crystal & symmetry & system & functional & remark & result \\
\hline
gaseous InHEt & - & name: ethylhydridoindium & G0W0@ωB97X-D3(BJ)//ωB97X-D3(BJ) & not checked against measurements & IE of occupied level 7, numbered from the top with degenerate levels merged 13.4 eV; IE of occupied level 8, numbered from the top with degenerate levels merged 14.6 eV; IE of occupied level 9, numbered from the top with degenerate levels merged 15.2 eV; IE of occupied level 10, numbered from the top with degenerate levels merged 20.0 eV; IE of occupied level 11, numbered from the top with degenerate levels merged 23.6 eV; IE of occupied level 12, numbered from the top with degenerate levels merged 24.2 eV \\
the reaction SiHCl3* → SiCl3* + H* on Si-terminated MnP-type RhSi(011) (axes b < a < c) precovered with 12.6 Si per nm² & - & 1.58 nm² cell & r2SCAN+rVV10//rev-vdW-DF2 & the same calculation in rev-vdW-DF2 missed its lab check on clean surfaces' barriers; the search may have missed a lower arrangement of the layer & energy barrier for the surface reaction from the adsorbed initial state 0.35 eV; transition-state energy referenced to the vapour-phase reactant -0.10 eV \\
m-HfO₂(1̄11) (hydroxylated, terminal OH 2.3/nm², bridging OH 2.3/nm²) & - & ordered monolayer of the silanetriol C12H28O3Si (O-H* + R-Si(OH)3 → O-Si(OH)2R* + H2O, R = dodecyl), 2.29 molecules per nm², 1 per cell & rev-vdW-DF2 & this kind of calculation missed its lab check; such tilts were far too large; the silanes aren't cross-linked; protons moved, so the layer isn't quite the equation's product; includes a rearrangement of the surface & off-normal tilt of the molecular chains 67 degrees \\
amorphous InGaO_x (In/Ga = 2/1) & - & O atom (bonded to 3 In; to 2 In and 1 Ga without the defect; 3.82 Å from the defect) at an O vacancy holding one H (charge -1; as H on metal; the missing O was bonded to 2 In and 2 Ga; nearest metals In at 1.6 Å, In at 2.0 Å, Ga at 2.2 Å, Ga at 3.0 Å and Ga at 3.3 Å) & HSE06 on r2SCAN geometries & such values missed their lab check; a learned potential made the glass; it may ionize in a larger cell; metals trap two of the electrons, and in HSE06 such forms are almost never as stable as charge +1; includes a lasting rearrangement of the glass & NQCC C_Q for ¹⁷O -3.00 MHz \\
N₂H₄/Rh(211) with 1.7 acac nm⁻² preadsorbed & - & 1.78 nm² cell, acac: acetylacetonate & rev-vdW-DF2 & - & Bader charge on the adsorbate (net) 0.31 e; adsorption-induced work function change -0.44 eV; harmonic ν_max of the adsorbate 3390 1/cm \\
wurtzite GaN & P63mc & Li on Ga's site next to Zn on Ga's site, charge -1, spin 1, about Cs symmetry, nucleus: N with 3 Ga at 1.95 Å and 1 Li at 2.28 Å, with the most spin & PBEsol on HSE06 geometries & - & ¹⁴N Fermi contact hyperfine constant 6.67 MHz; ¹⁴N dipolar HFCC A_dip (A∥ = A_iso + 2A_dip) 10.8 MHz; ¹⁴N nuclear quadrupole coupling constant 1.58 MHz; local spin population from Voronoi analysis 0.476 electrons \\
near-interface Ge dangling-bond defect backed by one Ge and two Si at SiO₂ on relaxed Si₀.₅Ge₀.₅(001) & - & 1.4 Å into the Si0.5Ge0.5 from interface 1, total charge 0, reaction: Ge-H + H2O → Ge-OH + H2 & r2SCAN meta-GGA & one path at one site in one model; not checked against measurements & energy barrier from the initial state to the transition state 1.53 eV; reverse energy barrier 1.13 eV; reaction energy ΔEr (EFS − EIS) 0.40 eV \\
C at the coincidence interface of Cu(111) with two sheets of 2H-MoS2 & - & one solute atom per 1.04 nm², matched at 19:12 surface cells, rotated by 6.6°, MoS2 strained by -0.2% and -0.2% & r2SCAN+rVV10 & not checked against measurements; an idealized interface, with no sites tried inside the MoS2 & E_seg^FS, interstitial solute from bulk Cu to the Cu fracture surface (negative = bound) -0.33 eV \\
Nb & Im3̄m, No. 229 & Re solute substituting for Nb at the edge dislocation with Burgers vector 1/2⟨111⟩, Burgers vector 1/2⟨111⟩, line along ⟨112⟩, glide plane (110), one defect per 8.0 Å of line & DFT (PBEsol) & the same calculation in r2SCAN missed its lab check in other metals; only the best place tried, as it's hardly bound or is repelled & binding energy to the dislocation (positive = attractive) -0.08 eV \\
crystalline Rh₄F₂₀ & - & molecular crystal, space group P21/c, 2 formula units per primitive cell & rev-vdW-DF2 & this method missed its lab check on differences between like compounds; melting and decomposition are ignored; the crystal's vibrations may need more k-points; a free molecule has an imaginary mode; a free molecule's electronic state is unsure; this functional's sublimation energies depend on the pseudopotentials & decadic logarithm of the saturation pressure p_sat in Pa at 50 °C 0.2 \\
amorphous Ga2O3 & - & O atom (bonded to 3 Ga; 3.89 Å from the defect) at interstitial H (charge -1; as a hydroxyl; nearest metals Ga at 2.4 Å, Ga at 2.5 Å, Ga at 2.7 Å, Ga at 3.3 Å and Ga at 3.3 Å) & r2SCAN meta-GGA & not checked against measurements; a learned potential made the glass; metals trap two of the electrons; includes a lasting rearrangement of the glass; without the cell's charged background, about 0.2 eV higher per unit of positive charge; with the core hole its sign may differ & initial-state oxygen 1s core-electron binding energy minus its mean value in the film without defects -0.12 eV; change in the atom's initial-state O 1s binding energy on introducing the defect -0.09 eV \\
short-circuited TiC(111)/Hf₀.₅Zr₀.₅O₂(001)/TiC(111) capacitor with a polar Pca2_1 film and Ti-terminated electrodes & - & 8 cation planes thick, ordered alloy, rock-salt TiC strained to fit the film, abrupt single-domain model, polarization counted from cubic fluorite, polarized from bottom to top, with one O moved from the film's outermost layer into the electrode at the top interface, one per 79 Å², neutral cell, planes counted from the interface that the polarization points away from & r2SCAN+rVV10 & not checked against measurements; an electrode reconstructed; the defect may be spread over several sites; the film became distorted at an interface & Fermi-level-referenced band shift from the defect at cation plane 7 0.28 eV; Fermi-level-referenced band shift from the defect at cation plane 8 0.21 eV \\